{"compound": "La3NiRh8", "space_group": "R-3m", "method": "DFT (r2SCAN)", "electrons per atom (filled shells, Rh 4d)": 8.2, "band centre from the Fermi level (filled shells, Rh 4d) [eV]": -2.41}
{"compound": "LaP5", "space_group": "P21/m", "method": "DFT (r2SCAN)", "electrons per atom (filled shells, La 5d)": 1.9, "band centre from the valence band top (filled shells, La 5d) [eV]": -3.19, "electrons per atom (filled shells, La 4f)": 0.2, "band centre from the valence band top (filled shells, La 4f) [eV]": -1.99, "electrons per atom (filled shells, P 3p)": 3.5, "band centre from the valence band top (filled shells, P 3p) [eV]": -4.03}
{"compound": "Ag2Sn2Te3", "space_group": "P2_1/c", "method": "r2SCAN+rVV10", "electrons per atom (filled shells, Ag 4d)": 9.8, "band centre from the Fermi level (filled shells, Ag 4d) [eV]": -4.89, "electrons per atom (filled shells, Sn 5s)": 1.8, "band centre from the Fermi level (filled shells, Sn 5s) [eV]": -6.86, "electrons per atom (filled shells, Sn 5p)": 2.0, "electrons per atom (filled shells, Te 5s)": 1.8}
{"compound": "La3ON2", "space_group": "P-3m1", "method": "DFT (r2SCAN)", "electrons per atom (filled shells, La 5d)": 1.5, "band centre from the Fermi level (filled shells, La 5d) [eV]": -2.87, "electrons per atom (filled shells, La 4f)": 0.2, "band centre from the Fermi level (filled shells, La 4f) [eV]": -2.76, "electrons per atom (filled shells, N 2p)": 3.9, "band centre from the Fermi level (filled shells, N 2p) [eV]": -2.71}
{"compound": "Sr5Mg19Si12", "space_group": "P-62m", "method": "DFT (r2SCAN)", "electrons per atom (filled shells, Si 3p)": 4.5, "band centre from the Fermi level (filled shells, Si 3p) [eV]": -2.16}
{"compound": "Y3CSe2", "space_group": "Immm", "method": "DFT (r2SCAN)", "electrons per atom (filled shells, Y 4d)": 2.0, "electrons per atom (filled shells, C 2p)": 3.4, "band centre from the Fermi level (filled shells, C 2p) [eV]": -2.19, "electrons per atom (filled shells, Se 4p)": 4.6, "band centre from the Fermi level (filled shells, Se 4p) [eV]": -4.72}
{"compound": "C6H6CuIN2O", "space_group": "P2_1/c", "method": "r2SCAN+rVV10", "electrons per atom (filled shells, Cu 3d)": 9.8, "band centre from the valence band top (filled shells, Cu 3d) [eV]": -1.46, "electrons per atom (filled shells, C 2p)": 2.4, "band centre from the valence band top (filled shells, C 2p) [eV]": -6.33, "electrons per atom (filled shells, O 2p)": 4.6, "band centre from the valence band top (filled shells, O 2p) [eV]": -4.46}
{"compound": "BaRhAsO6", "space_group": "P312", "method": "DFT (r2SCAN)", "electrons per atom (filled shells, As 4p)": 1.1, "band centre from the valence band top (filled shells, As 4p) [eV]": -5.75, "electrons per atom (filled shells, O 2p)": 4.9, "band centre from the valence band top (filled shells, O 2p) [eV]": -3.18}